Crystal & Case & Method & Remark & Result \\
\hline
amorphous Ga-Zn oxide (Ga:Zn = 5:1) & O atom (neighbours Ga at 1.84 Å (which has 4 O), Ga at 1.86 Å (3 O), Zn at 2.00 Å (4 O); 2.42 Å from the defect) at an O vacancy holding one H (charge 0; as H on metal; the missing O was bonded to 2 Ga and 1 Zn; nearest metals Ga at 1.8 Å, Zn at 2.0 Å, Ga at 2.2 Å, Ga at 2.6 Å and Ga at 2.8 Å) & LAK on r2SCAN geometries & a learned potential made the glass; it may ionize in a larger cell; this form is never the stable one in HSE06 & s-orbital spin population in the atom's PAW sphere 0.005 electrons; p-projected spin density integrated over the atomic PAW sphere 0.048 electrons \\
HF2⁻ attack on a GeH2F-SiH3 cluster representing SiGe with Ge–Si bond rupture in aqueous medium & 3 extra explicit H2O, [etchant] = 1 M, associative pathway & r2SCAN-D4/SMD//B3LYP-D4 & this method missed its lab check; rough, as its top isn't a saddle; ωB97M-V's barriers for Ge and SiGe are far above those from measured etch rates & largest free energy barrier at 25 °C measured from the reactants or any preceding minimum 146.5 kJ mol⁻¹; decadic logarithm of the Eyring–Polanyi rate per bond in s⁻¹ at 25 °C with etchant at 1 mol dm⁻³ -12.9 \\